1. Hf2TeSe3 (space group P-3m1, #164), Nb dopant on a Hf site (next to 4 Se and 2 Te), doped with 8.33% niobium: PBE+D3(BJ) (remark: doubtful) mean density of states in a window of roughly ±0.4 eV centred on EF 0.251 states/eV per atom
2. WC-type NbN (space group P-6m2), neutral Nb vacancy, 36-atom cell: PW91 mean density of states in a window of roughly ±0.4 eV centred on EF 0.204 states/eV per atom
3. NbHfC2 (space group Pmmn, #59): LDA mean density of states in a window of roughly ±0.4 eV centred on EF 0.288 states/eV per atom
4. Nb4CP3 (space group P3m1, #156): r2SCAN+rVV10 mean density of states in a window of roughly ±0.4 eV centred on EF 0.466 states/eV per atom